crystal	space group	case	method	remark	result
intermetallic Fe4Co	I4/mmm	(2 1 5)-oriented surface	DFT-r2SCAN	-	γ_surf 2.79 J m-2
Eu2InGe (europium indium germanide)	Pbcm	-	r2SCAN+rVV10	-	E_form -0.71 eV/atom
anti-bixbyite magnesium nitride	-	(1 1 1)-oriented surface	DFT-r2SCAN	-	ionization potential 3.51 eV
intermetallic PdAu3	I4/mmm	(1 1 2)-oriented surface	RPBE	-	ΔE_H (RPBE) 0.01 eV; ΔE_O (RPBE) 2.47 eV; hydrogen adsorption energy minus oxygen adsorption energy calculated with the RPBE functional -2.46 eV
K2SrZn2O4	Pnna	-	DFT-r2SCAN	-	net magnetization 0.00 μ_B/atom
Ag16Hg8FeSn7Se8S24	Cm	-	r2SCAN+rVV10	the magnetic order is undecided	max. atomic moment 3.43 Bohr magnetons; magnetisation μ0M 0.03 T; absolute spin polarisation at the Fermi level 77 %; E(lowest non-FM order) − E(FM) 1 meV per magnetic atom
Li2Ni2C (lithium nickel carbide)	P4/mmm	-	r2SCAN+rVV10	-	shear elastic modulus 52 GPa; E-modulus 135 GPa
Zr3SnO7 (zirconium tin oxide)	P21	-	DFT-r2SCAN	-	shear elastic modulus 51 GPa; E-modulus 137 GPa
intermetallic Zr6CoIn2	P-62m	-	DFT-r2SCAN	-	shear elastic modulus 52 GPa; E-modulus 135 GPa
In6WO12 (indium tungsten oxide)	R-3	Cl interstitial defect (Cl_{i})	the study of a defect in HSE06 (with r2SCAN's lattice and size correction)	-	donor level below the CBM (HSE06) 2.10 eV; defect acceptor charge transition level (CTL) relative to EV from the HSE06 hybrid functional 1.66 eV; HSE06 energy separation between the deepest defect level and the nearest band edge 1.66 eV
intermetallic V15Mo	Pm-3m	non-spin-polarized	DFT-r2SCAN	-	atomic volume 13.4 A^3/atom
CaTa3S6 (calcium tantalum sulfide)	P63/mcm	-	DFT-r2SCAN	-	incompressibility 72 GPa
LaAl3Ge3 (lanthanum aluminum germanide)	R-3	(11-23)-oriented surface	DFT-r2SCAN	-	ionization potential 3.89 eV
intermetallic NiPtAl2	P4/mmm	-	DFT-r2SCAN	-	atomic volume 13.1 A^3/atom
Li18Ta17ReO36 (lithium tantalum rhenium oxide)	Cm	-	DFT-r2SCAN	-	net magnetization 0.00 μ_B/atom
intermetallic Hf3Zn11	Cmmm	-	DFT-r2SCAN	-	shear elastic modulus 51 GPa; E-modulus 132 GPa